Simulation summary

Task: estimate the PBEsol result for the band of the C-H stretch of CH3 bonded to N (one mode per cell) at the reacting site after the step SiMe3(NMe2) → SiMe3* + NMe2* on bare α-quartz SiO2(0001), closed by siloxane bridges (cell area 1.4 nm²) (remark: the product may have lower forms).
Answer: average length of the bonds undergoing the stretching vibration 1.097 Å